First-principles data

| compound | space group | system | method | remark | result |
|---|---|---|---|---|---|
| BeZnSe2 | Pmc21 | (010) surface, 13.2 Å film | LDA | - | CBM depth below vacuum 3.65 eV |
| AgIBr₂ | No. 12 | (100) slab, 3.7 Å thick film | r2SCAN | - | calculated band-gap energy 1.19 eV |
| Ba2Pt2Al | R-3m | (11-20) surface, 6.5 Å film | HISS | doubtful | near-Fermi-level density of states (DOS, window half-width ≈ 0.2 eV) 0.546 states/eV per atom |
| Na₂AgPO₄ | No. 121 | - | SevenNet-0 (machine-learned potential) | - | lowest q = 0 optical phonon frequency ν_opt (minus sign if imaginary) 58.25 cm⁻¹ |
| Sc₅Al₃ | No. 12 | germanium-for-aluminum substitution (next to 12 Sc), 1 in every 12 substituted | r2SCAN | - | ΔE_sub -0.70 eV |
| BiSbOS₂ | No. 36 | - | MACE-MPA-0 (machine-learned potential) | - | V/N 22.9 Å3/atom |
| Hf₅TiN₆ | No. 10 | chlorine-for-nitrogen substitution (site 4 of 4), 1 in every 12 substituted | r2SCAN+SOC | - | near-Fermi-level density of states (DOS, window half-width ≈ 0.4 eV) 0.326 states/eV per atom |
| Y₅Ru₄Ga | No. 123 | - | PBEsol | - | bulk modulus B0 109 GPa |
| Ta₄Ti₃C₇ | No. 160 | - | PET-MAD-S 1.6 (machine-learned potential) | - | single-crystal elastic constant C44 203.1 GPa; Poisson's ratio from the Hill-averaged bulk and shear moduli 0.229 |
| BaPdAg₂ | No. 166 | (112̄0) slab, 6.9 Å thick film | HLE17 | - | calculated band-gap energy 0.00 eV |
| Zr₈C₄N | No. 166 | - | PET-MAD-S 1.6 (machine-learned potential) | - | E_form -1.02 eV/atom |
| Rh₂AgGa₂ | No. 127 | (100) slab, 3.5 Å thick film | HSEsol | - | workfunction 4.18 eV |